Calculated properties

Task: estimate the r2SCAN+rVV10 result for monoclinic CdK4O3 (space group Cc).
Answer: formation enthalpy -1.26 eV atom⁻¹

Task: estimate the r2SCANh result for tetragonal Al2MgGeN4 (space group I-42m).
Answer: formation enthalpy -1.16 eV atom⁻¹

Task: estimate the r2SCAN+rVV10 result for monoclinic Sc2Te (space group C2/m).
Answer: formation enthalpy -0.86 eV atom⁻¹

Q: What does DFT (r2SCAN) give for orthorhombic Cr10SrO15 (space group Cmce)?
A: The formation enthalpy is -2.38 eV atom⁻¹.